Simulation summary

With PBEsol+U, we obtain for HfZrTi2O8 (C222) an energy relative to the composition-weighted average of HfTiO$_4$ and ZrTiO$_4$ in their I$\bar{4}$m2 forms of 0.640 meV per atom.